{"compound": "K8Mg7RuF24", "space_group": "Pm-3m", "method": "r²SCAN+rVV10", "net spin moment [μB per atom]": 0.00}
{"compound": "Pa2ZrN3 (protactinium zirconium nitride)", "space_group": "P-3m1", "method": "r²SCAN", "bulk modulus [GPa]": 237}